Formula & Symmetry & Method & Result \\
\hline
CuZn$_{2}$AlS$_{4}$ & I$\bar{4}$2m & DFT-r2SCAN & maximum thickness-extensional electromechanical coupling k_t² 0.3 %; maximum longitudinal piezoelectric strain coefficient 1.7 pC/N; maximum longitudinal piezoelectric stress coefficient 0.17 C/m2; maximum effective transverse piezoelectric coefficient e$_{31}$,f 0.16 C/m2; maximum piezoelectric voltage constant g$_{33}$ 23.1 mV m/N; maximum energy harvesting figure of merit e$_{31}$,f²/ε 0.4 GPa \\
Sc2Mg2Co & I4/mmm & Meep, on r2SCAN+rVV10 & wire-grid polarizer extinction ratio at 248 nm 17.7 dB; wire grid polarizer transmission (248 nm) 45 % \\